GeCSi₄ (C222₁, #20); PET-OMAD-S (machine-learned potential); shear modulus (Hill average) 71.98 GPa; Young's modulus (Hill average) 177.6 GPa; highest zone-centre vibration of the computed cell 690.6 cm⁻¹; Poisson's ratio (Hill average) 0.234; Vickers hardness (empirical estimate) 10.87 GPa; longitudinal speed of sound in a polycrystal 7.868 km/s
WAs2 (C2/m), neutral As vacancy (8-fold site), 36-atom cell; DFT-PBE; density of states within about 0.4 eV of the Fermi level 0.466 states/eV per atom
RhNiAs(100) slab (P4/nmm, #129), 7.1 Å slab; PET-MAD-S 1.6 (machine-learned potential); surface energy 1.6 J/m2
InGa₂Al₃As₄P₂ (P1, #1); GFN1-xTB (tight binding); volume 23 Å³/atom
β-Sn₃N₄(0001) slab, 5.2 Å slab; PET-OMAD-S (machine-learned potential); surface energy 1.7 J/m2
ZnPb (Pm-3m, #221); WC; calculated band gap 0.0 eV
monoclinic NaOH; PBE+D4 (remark: doubtful: it includes the strain energy of another functional's geometry); energy of formation -1.4 eV/atom; vs experimental value: NaOH (Cmcm): formation enthalpy -425.61 kJ/mol, or -1.4704 eV/atom (298.15 K)
HfZrS₄ (C2/m, #12), freestanding sheet, number of layers: 2; PBE+D3(BJ); mean distance to the nearest neighbour 2.545 Å; height between the outermost atoms 8.687 Å; mean spacing of the layers 5.766 Å